{"formula": "phase change Ta₂Br₁₀ (solid) → Ta₂Br₁₀ (gas)", "case": "molecular solid, space group: C2/m, formula units per primitive cell: 3", "xc": "rev-vdW-DF2", "remark": "this method missed its lab check on differences between like compounds", "zero-point energy contribution to the sublimation enthalpy [kJ/mol]": -1.8}
{"formula": "a-Al₂SiO₅", "case": "one N2 molecule", "xc": "transition-state theory on r²SCAN+rVV10", "remark": "not checked against measurements; a learned potential made the glass; uncertain by an order of magnitude or more; a real film may be far more permeable; in some cells a lower path may be missing, or the top is approximate, as no saddle converged", "lg P at 25 °C (permeability P in mol/(m·s·Pa), dilute permeant, median over 5 cells)": -65.9, "lg P at 200 °C (permeability P in mol/(m·s·Pa), dilute permeant, median over 5 cells)": -47.4, "lg P at 400 °C (permeability P in mol/(m·s·Pa), dilute permeant, median over 5 cells)": -37.9, "lg P at 900 °C (permeability P in mol/(m·s·Pa), dilute permeant, median over 5 cells)": -28.3}
{"formula": "bixbyite In2O3", "sg": "Ia-3", "case": "interstitial O next to interstitial O, in its lowest form at each charge", "xc": "HSE06", "remark": "the supercell may bias an open shell's anisotropy; not checked against measurements", "minimum eigenvalue of the elastic dipole tensor P(q = +1), electron chemical potential at the VBM (positive for a defect that expands the host) [eV]": 13.6, "middle eigenvalue of the elastic dipole tensor, charge state +1, EF at the valence band maximum (positive for lattice expansion) [eV]": 19.4, "P_max(q = +1, EF = E_VBM), largest eigenvalue of the elastic dipole tensor (positive = expansion) [eV]": 25.2}
{"formula": "the gas-phase dissociative ionization e⁻ + GaMe2(SiMe3) → GaMe(SiMe3)⁺ + CH3 + 2 e⁻", "xc": "B2GP-PLYP-D3(BJ)//ωB97X-D3(BJ)", "remark": "not checked against measurements", "thermochemical threshold at 0 K [eV]": 8.47}
{"formula": "bare (001) surface of C54-TiSi₂", "case": "C atom (bonded to O and 2 C) of intact adsorbed hexafluoroacetylacetone (enol), adsorbed at a surface density of 0.64 × 10¹⁴ per cm²", "xc": "RPBE ΔSCF on r²SCAN+rVV10 geometries", "remark": "not checked against measurements; the thin slab distorts; the surface is metastable, as it has a lower form", "core-level C 1s binding-energy shift (relative to C bonded to O and 2 C in gaseous Hhfac, 1.23, 1.43 and 1.54 Å from its heavy neighbours, after adding the adsorbate-free surface's work function) [eV]": -4.22}
{"formula": "Si₄O₅N₂ on (001) silicon", "case": "O atom (bonded to 2 Si at 1.63 to 1.65 Å with an angle of 121°; 5.3 Å from the defect's centre; 1.9 Å into the Si from the interface) at interstitial H (charge -1; 0.7 Å into the Si from the interface) in a stack", "xc": "HSE06 ΔSCF", "remark": "atoms' shifts narrowly missed their lab check; one small model of the interface", "O 1s core-level shift (CLS) referenced to the same atom in the defect-free cell [eV]": -0.24}
{"formula": "first transition state in the aqueous cleavage of the Si-H bond of Si(SiH3)2(OH)-H (a cluster model of silicon) by HF", "case": "3 further explicit waters, etchant at 1 mol/L, associative path; at this point: Si-F forms and 2 H transfers", "xc": "B3LYP-D4/C-PCM", "Si–H distance to the leaving group [Å]": 1.480, "imaginary frequency magnitude [1/cm]": 399, "incipient Si–F bond length [Å]": 2.066, "∠(forming bond, bond to LG) [degrees]": 81}
{"formula": "a-SiO₂ (4.1 OH/nm²)", "case": "(1,3-cyclohexadiene)(p-cymene)ruthenium adsorbed on a full inhibitor layer of bis(dimethylamino)dimethylsilane (bound by SiMe2(NMe2)2 + H* → SiC4H12N* + C2H7N; 2.1 per nm²), less one molecule per cell,, 1.45 nm² periodic slab model", "xc": "r²SCAN+rVV10", "remark": "one patch of a glass that a learned potential made; the reference layer relaxed to a lower form; the slab has a lower form", "shortest distance from the molecule's C to an inhibitor's H [Å]": 2.71, "h(Ru) of the precursor above the uppermost heavy atom of the unperturbed layer [Å]": 0.0, "q_Bader of the adsorbed molecule [e]": 0.02}
{"formula": "the reaction Rh(C2H4)2(acac)(g) + 3 NH3(g) → Rh(s) + 2 C2H4(g) + 3 HCN(g) + 2 CO(g) + 13/2 H2(g)", "case": "acac: acetylacetonate", "xc": "RPBE//rev-vdW-DF2", "remark": "this method missed its lab check, putting depositions too far uphill", "electronic energy change of the reaction, ΔE [eV]": 8.62, "ΔG_rxn (200 °C, each gas at 1 bar) [eV]": 0.56, "ΔG_rxn (300 °C, each gas at 1 bar) [eV]": -0.76, "ΔG_rxn (400 °C, each gas at 1 bar) [eV]": -2.09}
{"formula": "a free-standing (001) film of 4 cation layers cut from monoclinic (P21/c) Hf0.5Zr0.5O2", "case": "Hf and Zr in alternate planes, in-plane lattice relaxed, with areas as cut, bare", "xc": "r²SCAN on r²SCAN+rVV10 geometries", "remark": "not checked against measurements; the film left that phase as it relaxed, and what it became depends on the search", "slab energy in excess of the bulk crystal divided by the total area of both surfaces [J m⁻²]": 1.080, "E − E(bulk monoclinic P21/c) [meV per cation]": 448.5, "abs. face-to-face vacuum-level offset [eV]": 0.00}
{"formula": "aqueous cleavage of the Si-N bond of Si(NH2)2F-NHSiH3 (a cluster model of silicon nitride) by H2O2 (keeping its O-O bond)", "case": "3 added explicit waters, c(etchant) = 1 mol/L, along the associative path", "xc": "LC-ωPBE-D3(BJ)/SMD//B3LYP-D4", "remark": "this method missed its lab check; probably overstates the barrier, as another protonated group would leave first; ωB97M-V's Si-N barriers are far below those from measured etch rates", "maximum Gibbs energy rise from the reactants or any minimum to a later transition state at 25 °C [kJ/mol]": 52.3, "log10 of the Eyring rate constant per bond (s⁻¹) at 25 °C and 1 M etchant": 3.6}
{"formula": "an isolated pair of neutral Ca and Sc atoms", "case": "lowest electronic state found, head-on collision, by centre-of-mass energy", "xc": "scalar-relativistic CCSD(T)", "remark": "not checked against measurements; less sure, as one determinant describes the pair poorly", "apsis of the collision at 3 eV [Å]": 2.090}
{"formula": "parallel bilayer of CdI2-type CaCl2 on InSe midway between AbbA BcA and AbbA CaB stacking", "case": "atomic planes listed from the bottom, A/B/C for anions, layers strained to share one in-plane unit cell", "xc": "HSE06-D3(BJ) on r²SCAN+rVV10 geometries", "remark": "not checked against measurements; sensitive to the layer spacing, which this method didn't relax", "energy measured from the AbbA BcA stacking sequence [meV per unit cell]": 19.96}
{"formula": "gaseous RuH2F⁻", "case": "anion of: fluorodihydridoruthenium", "xc": "ωB97M-V//ωB97X-D3(BJ)", "multiplicity of the most stable spin state": 3}
{"formula": "an O vacancy near the interface of amorphous HfO2 on monolayer WSe2", "case": "2.0 Å into the amorphous HfO2 from interface 1, total charge 0, reaction: the O vacancy + H2 → 2 H on its cations", "xc": "r²SCAN+rVV10", "remark": "one path at one site in one model; the H2 is bound to the site; a doubtful saddle; no saddle lies above both ends; not checked against measurements", "ΔETS vs. neutral site + H₂(g) [eV]": -0.16}
{"formula": "fluorinated monoclinic HfO2(-111), with 18.3 F per nm²", "case": "one impact of a neutral 25 eV H atom, incident along the normal, aimed at a point 0.1 Å from the highest Hf atom, on a line that passes 0.54 Å from F 1.8 Å above the top and 0.10 Å from Hf at the top, slab at 0 K, at the moment of the greatest force on the projectile", "xc": "r²SCAN+rVV10 on r²SCAN geometries", "remark": "not checked against measurements; one trajectory, not a mean", "potential energy V (zero for the slab at rest with the projectile far away) [eV]": 11.65}